Computed values

| formula | case | method | nearest-neighbor Zn-Te distance (charge state +2) [Å] |
|---|---|---|---|
| tellurobismuthite (Bi2Te3) | Zn in an interstitial position | r2SCAN+rVV10 | 2.57 |